According to r2SCAN, with independent particles, HfCuSi (Pnma, orthorhombic) (gap: HSE06, wavelength: 248, period: 100, width: 30, height: 150) has a Re(ñ) of the film at 248 nm of 2.48 and a film k at 248 nm of 2.22.